r²SCAN run on YSc4O (yttrium scandium oxide) (space group Cmcm, #63), (021) surface plane finished: γ_surf = 1.1 J m⁻²
r²SCAN run on K3W2N5 (potassium tungsten nitride) (space group I4_1, #80), (121) surface plane (remark: may be polar) finished: γ_surf = 0.8 J m⁻²